First-principles data

defect chalcopyrite zinc gallium sulfide (I-4), lead atom occupying a gallium lattice site (site 1 of 2), sublattice concentration 1/10 by DFT-PBE → M_tot per cell 1 μ_B, largest on-site spin moment 0.125 μ_B
AuC2KN2 (R-3), strontium atom occupying a potassium lattice site (site 1 of 2), sublattice concentration 1/6 by DFT-PBEsol (remark: doubtful: the moment doesn't fit the electron count, so bands are partly filled on this k-mesh) → M_tot per cell 0.535 μ_B, largest on-site spin moment 0.034 μ_B
CdS3Se3Zn5 (P3m1), gallium atom occupying a zinc lattice site (site 3 of 5), doped with 5% gallium by DFT-HSE06 (remark: doubtful) → M_tot per cell 0.499 μ_B, largest on-site spin moment 0.166 μ_B
HfS4Sn (P-3m1), neutral vacancy on the hafnium sublattice, 24-atom simulation cell by rev-vdW-DF2 (remark: doubtful: the moment doesn't fit the electron count, so bands are partly filled on this k-mesh) → M_tot per cell 1.438 μ_B, largest on-site spin moment 0.153 μ_B